DFT results

rigid-ion Morse (force field) gives Mg3Zn5O8 (space group Pm) (Pm order with 46% unlike pairs) a configurational energy relative to the ordered Pm structure containing 42% unlike pairs of 0.382 meV atom⁻¹.